r2SCAN+rVV10 run on orthorhombic Na2LiInP2 (Ibam) finished: theoretical Kane parameter Ep for the transition across the lowest direct bandgap = 0.00 eV, theoretical absorption onset relative to the band gap = 0.39 eV
r2SCAN run on triclinic Ca4Hg3Zn4F18 (P-1) finished: theoretical Kane parameter Ep for the transition across the lowest direct bandgap = 3.54 eV
r2SCAN+rVV10 run on orthorhombic ScInOCl2 (Cmcm) finished: theoretical Kane parameter Ep for the transition across the lowest direct bandgap = 2.30 eV
r2SCAN+rVV10 run on monoclinic MgZrBr4Cl2 (C2) finished: theoretical Kane parameter Ep for the transition across the lowest direct bandgap = 0.40 eV